Calculated properties

## Ti3Pt2Zn (space group Pmma), V substituting for Ti (next to 4 Pt, 4 Ti and 4 Zn), 1 in 12
HISS results
electronic DOS in a window of about ±0.4 eV centered on the Fermi energy: 0.287 states/eV per atom
spin polarization near the Fermi level: -8.13 %
largest local spin magnetic moment μ_spin: 2.437 Bohr magnetons

## rhombohedral Ba₃MoWO₉ (space group R3c, #161)
HSE06 hybrid DFT results
crystal density: 6.654 g/cm3
average nearest-neighbour interatomic distance: 2.067 Å
cell parameter a: 10.14 Å
c lattice constant: 14.05 Å
average distance from W to its 3 nearest neighbors: 1.815 Å
average distance from Mo to its 3 nearest neighbors: 1.778 Å

## Ta5Mo4 (space group I4/mmm), (110) surface, 13.6 Å film
DFT-LDA results
remark: doubtful: it includes the strain energy of another functional's geometry
surface energy σ: 3.14 J/m^2

## (101) tetragonal Ta₅W₄Zn surface (space group P4/mmm, #123), 12.7 Å thick
HISS results
work function φ: 3.94 eV